Computed values

europium vanadium oxide Eu2VO4 (space group I4/mmm, no. 139)
functional: DFT (r2SCAN)
formation energy per atom: -3.12 eV atom⁻¹